rev-vdW-DF2 predicts that a (112̄0) slab of trigonal ordered In₀.₅Al₀.₅P₀.₅As₀.₅ in P3m1 (film thickness 10.3 Å) has an E_vac − E_VBM of 5.27 eV.

PBE gives a (112̄0) slab of ferroelectric LiNbO₃ in R3c (film thickness 7.7 Å) an E_vac − E_VBM of 7.26 eV.